{"compound": "rhombohedral YOF", "space_group": "R-3m", "system": "Ir on Y's site", "method": "DD-RSH-CAM", "remark": "spin-orbit coupling matters here, and is left out; less sure for a partly filled d or f shell; the host's gap may be too wide", "transition level above valence band (+2/0) [eV]": 3.42, "transition level below conduction band (+2/0) [eV]": 5.10, "transition level above valence band (0/-1) [eV]": 4.25, "transition level below conduction band (0/-1) [eV]": 4.27, "transition level above valence band (-1/-2) [eV]": 5.18, "transition level below conduction band (-1/-2) [eV]": 3.34}
{"compound": "zircon-type hafnium silicate", "system": "Au substituting for Hf (Au_Hf)", "method": "DD-RSH-CAM", "remark": "spin-orbit coupling matters here, and is left out; less sure for a partly filled d or f shell", "transition level above valence band (0/-1) [eV]": 2.48, "transition level below conduction band (0/-1) [eV]": 6.42, "transition level above valence band (-1/-2) [eV]": 3.30, "transition level below conduction band (-1/-2) [eV]": 5.59, "transition level above valence band (-2/-3) [eV]": 5.69, "transition level below conduction band (-2/-3) [eV]": 3.20}
{"compound": "wurtzite GaN", "space_group": "P63mc", "system": "Ca on Ga's site next to Si on Ga's site, net spin 1 μB at charge +1 and 0 μB at charge 0", "method": "HSE06", "transition level above valence band (+1/0) [eV]": 0.22, "transition level below conduction band (+1/0) [eV]": 2.99}
{"compound": "diamond cubic silicon", "space_group": "Fd-3m, no. 227", "system": "defect pair of Te at a substitutional site and Sb at a substitutional site (Te_Si–Sb_Si), total spin moment of 1 μB in the +2 charge state and 0 μB in the +1 charge state", "method": "r²SCAN", "remark": "it has rearranged away from the named sites; the pair isn't bound at some charges; this method missed its lab check", "transition level above valence band (+2/+1) [eV]": 0.08, "transition level below conduction band (+2/+1) [eV]": 0.69}
{"compound": "rutile germanium dioxide", "system": "Rh substituting for Ge (Rh_Ge), most stable geometry for each charge state", "method": "DD-r2SCAN", "remark": "not checked against measurements", "transition level above valence band (0/-1) [eV]": 2.50, "pressure coefficient of the transition level's height above the valence band (0/-1) [meV/GPa]": 13, "pressure coefficient of the transition level's depth below the conduction band (0/-1) [meV/GPa]": 39}
{"compound": "zircon-type ZrSiO4", "system": "Be substituting for Si (Be_Si)", "method": "r2SCAN with HSE06 band edges", "remark": "a charge may not be stable; the host's gap may be too narrow; the carriers probably lie mostly on the host's atoms", "transition level above valence band (+1/0) [eV]": 0.91, "transition level below conduction band (+1/0) [eV]": 5.54}
{"compound": "GaAlSb2", "space_group": "P-4m2", "system": "Bi on Ga's site, an ordered alloy", "method": "r2SCAN+rVV10 with HSE06 band edges", "remark": "spin-orbit coupling matters here, and is left out", "transition level above valence band (+1/0) [eV]": 0.51, "transition level below conduction band (+1/0) [eV]": 0.58}
{"compound": "additional indium atom in the amorphous Y2O3 matrix", "system": "energetically preferred site of each cell, arithmetic mean over cells", "method": "HSE06 on r2SCAN geometries", "remark": "not checked against measurements; a learned potential made the glass", "transition level above valence band (+3/+1) [eV]": 2.89, "transition level above valence band (+1/0) [eV]": 4.37}